Computed values

* Pt8Ni (I4/mmm), (001) surface, 7.7 Å film: r2SCAN net magnetic moment μ 0.28 μB/atom
* Mn2FeAl3 (101) (P4/mmm, No. 123), film thickness 5.4 Å: HSE06 net magnetic moment μ 1.74 μB/atom
* VSnS4 (Pmn2_1, No. 31): HISS net magnetic moment μ 0.17 μB/atom
* MgInVCl6 (P312, No. 149): PBEsol net magnetic moment μ 0.22 μB/atom
* IrRhCo2Al4 (P4/mmm, No. 123): PBEsol net magnetic moment μ 0.04 μB/atom
* Co3Pt3Ni2 (100) (Immm, No. 71), film thickness 9.1 Å: r2SCAN net magnetic moment μ 1.10 μB/atom
* Fe2CoPt3 (Cmmm, No. 65): PBEsol net magnetic moment μ 1.46 μB/atom
* Sr2Mn2SnO8 (C2/m), (110) surface, 15.5 Å film: HISS net magnetic moment μ 0.46 μB/atom
* VPt3S2Se6 (Pm, No. 6), 2D sheet, 1L: HSE06+D3(BJ) net magnetic moment μ 0.08 μB/atom
* MnCu3N (Pm-3m, No. 221): PBEsol net magnetic moment μ 0.77 μB/atom
* OsHBr6 (C2/m): HSE06+D3 net magnetic moment μ 0.38 μB/atom
* Mn3B2 (P4/mbm, No. 127): EV93 net magnetic moment μ 0.89 μB/atom